We ran RPBE on P at the (21-31) twin boundary in hcp Ru (one solute atom per 0.93 nm²) (remark: the same calculation in r2SCAN missed its lab check) and found that its energy change on moving the solute from a substitutional site in bulk Ru to the most stable segregation site is -1.95 eV.